[PBEsol] Ba1 Mo1 O6 P1 [P312, no. 149]: maximum atom-resolved spin moment = 0.482 Bohr magnetons
[MACE-MPA-0 (machine-learned potential)] CuCN2 [R-3m], -3% uniaxial strain along [0001]: energy relative to the unstrained structure = 6.290 meV per atom, uniaxial tensile stress (negative in compression) = -6.590 GPa
[AM05+SOC] Pt1 Sn1 U1 [P6̄2m, no. 189], +1.5% uniaxial strain along [1-100]: D(E) averaged from about 0.2 eV below to about 0.2 eV above E_F = 2.199 states/eV per atom, maximum atom-resolved spin moment = 1.881 Bohr magnetons, maximum absolute m_orb over all atomic sites = 2.685 Bohr magnetons
[SOGGA11] Hf2PdSi2 [C2/m]: volume = 17.2 Å³/atom